Simulation summary

PBE gives a neutral aluminum-on-cobalt antisite defect in Co₄Al₃Fe (space group Im3̄m, cubic) (32-atom simulation cell) a cell spin magnetic moment of 20 μB and a largest single-site spin moment (m_max) of 2.638 μB. PBEsol gives a phosphorus-on-selenium substitution in sulvanite-type Cu₃VSe₄ (substitution level 1/16) a lattice parameter along the a axis of 5.508 Å, an average distance from the dopant site to its 4 nearest neighbors of 2.247 Å and a lattice volume change on a per-atom basis of -0.420 %. MACE-MPA-0 (machine-learned potential) gives a neutral N interstitial in GeSi5N8 (space group Pm) (28-atom cell, from the pure elements) an energy of formation of 4.60 eV. r²SCAN predicts that a neutral aluminum-on-indium antisite defect (site 2 of 3) in In₃AlN₄ (space group Pm, monoclinic) (32-atom simulation cell) has a calculated width of the largest electronic gap close to EF of 0.946 eV and a calculated ε(lowest unoccupied) − ε(highest occupied) of 0.946 eV. PBE predicts that Ta₄Nb₄C₇P (space group Imm2, orthorhombic) has a volume per atom of 12.2 Å^3/atom. In the lab, ZnSnSb2 (I-42d) shows a band gap of 0.4 eV (chalcopyrite, 298 K). HSE06 predicts that chalcopyrite-type ZnSnSb₂ has a calculated Eg (direct) of 0.312 eV. r²SCAN predicts that Cu3Au-type Ag₃Au has a D(E) averaged from about 0.4 eV below to about 0.4 eV above EF of 0.267 states/eV per atom. r²SCAN gives TiGeSi (space group C2/c, monoclinic) a formation energy per atom of -0.44 eV/atom. rev-vdW-DF2 gives a neutral manganese-on-phosphorus antisite defect in MnNiP₂S₆ (space group C2, monoclinic) (relative to the pure elements, supercell of 30 atoms) an energy of formation of -0.26 eV. r²SCAN gives the (0 1 0) surface of GaAl₃S₆ (space group Cm, monoclinic) (5.4 Å thin film) an ionisation energy of 6.21 eV. PW91 gives the (1 1 0) surface of L1₀-ordered AuAg (10.3 Å thin film) a D(E) averaged from about 0.2 eV below to about 0.2 eV above EF of 0.239 states/eV per atom. PBEsol predicts that CaSrZr2O6 (space group Amm2) has a volume per atom of 14.1 Å^3/atom. PBEsol predicts that the (0 1 0) surface of LiAgTa₂Te₆ (space group C2/m, monoclinic) (7.3 Å thin film) has an electron affinity χ of 4.81 eV. PBE gives SnP₃ (space group R3̄m, rhombohedral) a D(E) averaged from about 0.4 eV below to about 0.4 eV above EF of 0.223 states/eV per atom. LDA (VWN) predicts that the (1 1 0) surface of fct FePt (7.6 Å thin film) (remark: doubtful) has a spin polarization near EF of -49.69 %. PBEsol predicts that the (0 1 0) surface of ScCoSi (space group Pnma, orthorhombic) (5.9 Å thin film) has a surface formation energy of 2.27 J m⁻². LDA predicts that a silicon-on-gallium substitution in InGaAlAs₃ (space group P3m1, trigonal) (substitution level 1/4) has a calculated ε(lowest unoccupied) − ε(highest occupied) of 0.000 eV. PBE predicts that a film, in (110) orientation, of MgSc₂Al (~7 Å thick) (remark: doubtful: the cell isn't fully relaxed) has a workfunction of 4.15 eV. PET-MAD-S 1.6 (machine-learned potential) predicts that AlBNAs (space group Cm, monoclinic) has a lowest q = 0 optical phonon frequency ν_opt (minus sign if imaginary) of 161.6 1/cm. LDA predicts that an isolated sheet of HfZr₂Se₆ (space group R3̄, rhombohedral) (thickness 1 layer) has a calculated band gap of 0.37 eV. PET-OMat-S+D3(BJ) (machine-learned potential) gives a sheet of InGa5Te6 (space group Cm) (2 layers) a cleavage energy of 0.31 J m⁻². PBE predicts that the (101̄0) surface of PdAuSn₂ (space group P3̄m1, trigonal) (10.8 Å thin film) has a calculated band gap of 0.00 eV. MS2 predicts that the (010) surface of ScCu2InO4 (space group C2/m) (8.1 Å film) has an electron affinity χ of 3.45 eV. PBE gives Nb substituting for Zr (site 2 of 3) in LaZr3Si4 (space group Pm) (under -0.75% of biaxial strain in the (001) plane (on the ordered crystal's own axes), 8.33% Nb) a lattice parameter along the a axis of 5.474 Å, a b-axis length of 3.797 Å, a lattice parameter c of 7.459 Å, an average distance from the dopant site to its 7 nearest neighbors of 2.769 Å and a lattice volume change on a per-atom basis of -0.670 %.